Computed values

Al(acac)Cl2 adsorbed on Al/Cu-terminated η2-CuAl(001) (axes b < c < a), acac: acetylacetonate
functional: rev-vdW-DF2
remark: this method missed its lab check
ΔE_ads (negative for stable adsorption): -2.38 eV
formation energy with Al(s), CH4(g), H2O(g), HCl(g) and H2(g) as reference species: -1.28 eV

SiH3CH3 adsorbate on delta-Ni2Si(100) indexed with b < a < c, Ni termination, precovered with Si at 13.4 nm⁻², 1.05 nm² cell
functional: optB88-vdW//rev-vdW-DF2
remark: the same calculation in rev-vdW-DF2 missed its lab check on clean surfaces
ΔE_ads (negative for stable adsorption): -0.46 eV

SiH3Cl adsorbed on Si-terminated C54-TiSi2(111) precovered with 5.9 I per nm², 1.36 nm² cell
functional: optB88-vdW//rev-vdW-DF2
remark: the same calculation in rev-vdW-DF2 missed its lab check on clean surfaces; the layer has a lower arrangement that the search missed
ΔE_ads (negative for stable adsorption): -0.44 eV

NiCp(NO) adsorbed on Al/Ni-terminated NiAl(110) precovered with 4.3 C2H5 per nm², 0.94 nm² cell
functional: r²SCAN+rVV10//rev-vdW-DF2
remark: the same calculation in rev-vdW-DF2 missed its lab check on clean surfaces; the layer rearranges into a higher form than its reference, and a lower one may exist
ΔE_ads (negative for stable adsorption): -2.47 eV
shift in adsorption energy vs. the clean surface (positive if weaker): 0.04 eV

CH3 adsorbed on Si-terminated tetragonal MoSi2(112) precovered with 19.4 Mo per nm², 1.24 nm² cell
functional: optB88-vdW//rev-vdW-DF2
remark: the same calculation in rev-vdW-DF2 missed its lab check on clean surfaces; the surface itself rearranges; the layer rearranges into a lower form than its reference
ΔE_ads (negative for stable adsorption): -3.00 eV
shift in adsorption energy vs. the clean surface (positive if weaker): -0.18 eV

SiH4 adsorbate on the Si-terminated (011) surface of IrSi (axis setting b < a < c) precovered with 5.1 F atoms per nm², 1.57 nm² cell
functional: rev-vdW-DF2
remark: this method missed its lab check on clean surfaces; an adsorbed state may be short-lived; it may split as it lands
ΔE_ads (negative for stable adsorption): -0.55 eV

trisilylamine adsorbed on hydroxylated β-Ga2O3(010), with 5.8 terminal OH and 5.8 bridging OH per nm², coverage 0.73 per nm², intact
functional: r²SCAN+rVV10
remark: not checked against measurements
binding energy to the surface (negative if bound): -0.78 eV

N2H4(ads) on C2H5-precovered Ru(0001) with a C2H5 areal density of 5.9 × 10^14 cm⁻², 1.02 nm² cell
functional: optB88-vdW//rev-vdW-DF2
remark: the same calculation in rev-vdW-DF2 missed its lab check on clean surfaces
ΔE_ads (negative for stable adsorption): -0.52 eV
shift in adsorption energy vs. the clean surface (positive if weaker): 1.16 eV

SiH2I2 on the Si-terminated (111) surface of CoSi2 precovered with 5.4 Co/nm², 1.12 nm² cell
functional: RPBE//rev-vdW-DF2
remark: the same calculation in rev-vdW-DF2 missed its lab check on clean surfaces; an adsorbed state may be short-lived; it may split as it lands
ΔE_ads (negative for stable adsorption): -1.62 eV

Al(N(CH3)2)2(Me-amd) adsorbed on Al/Cu-terminated θ-CuAl2(101), Me-amd: N,N'-dimethylacetamidinate
functional: rev-vdW-DF2
remark: this method missed its lab check
ΔE_ads (negative for stable adsorption): -2.24 eV
E_f (vs. Al(s), CH4(g), NH3(g), H2(g)): 4.47 eV

NF3 on chlorinated monoclinic HfO2(-111) with 2.3 terminal and 6.9 bridging Cl per nm², coverage 0.76 per nm², intact
functional: rev-vdW-DF2//r²SCAN+rVV10
remark: not checked against measurements
binding energy to the surface (negative if bound): -0.16 eV

SiH4 adsorbate on the Si termination of NiSi2(111) with an existing CH2CHCH2 adlayer (5.2 CH2CHCH2 nm⁻²), 1.15 nm² cell
functional: rev-vdW-DF2
remark: this method missed its lab check on clean surfaces; the surface itself rearranges; the layer has a lower arrangement that the search missed; the search may have missed a lower arrangement of the layer
ΔE_ads (negative for stable adsorption): -0.24 eV
shift in adsorption energy vs. the clean surface (positive if weaker): -0.04 eV

Al(CH3)3* on Al/Sc-terminated Al3Sc(111) precovered with 8.6 CH3/nm², 1.16 nm² cell
functional: RPBE//rev-vdW-DF2
remark: the same calculation in rev-vdW-DF2 missed its lab check on clean surfaces
ΔE_ads (negative for stable adsorption): 0.17 eV

Cl2 adsorbed on GaN(0001), with NH2 on three in four of the top Ga atoms and NH3 on the rest, coverage 0.95 per nm², intact
functional: r²SCAN+rVV10
remark: not checked against measurements; the slab has an unscreened polarization field
binding energy to the surface (negative if bound): -0.61 eV

F/RhAl(110) (Al/Rh termination, C precoverage 7.9 nm⁻²), 1.01 nm² cell
functional: rev-vdW-DF2
remark: this method missed its lab check on clean surfaces; the surface itself rearranges; the layer rearranges into a higher form than its reference, and a lower one may exist; an adsorbed state may be short-lived; the layer has a lower arrangement that the search missed; may include a further rebuilding of the surface; the layer is metastable
ΔE_ads (negative for stable adsorption): -6.01 eV
shift in adsorption energy vs. the clean surface (positive if weaker): -1.29 eV

MgCp2 adsorbed on amorphous SiO2 with 4.1 OH per nm², coverage 0.69 per nm², intact
functional: RPBE-D3//r²SCAN+rVV10
remark: the same calculation in r2SCAN+rVV10 missed its lab check; partly dissociated, with a bond stretched by over 18%; one small patch, and a learned potential made the glass; the surface is metastable, as it has a lower form
binding energy to the surface (negative if bound): -1.13 eV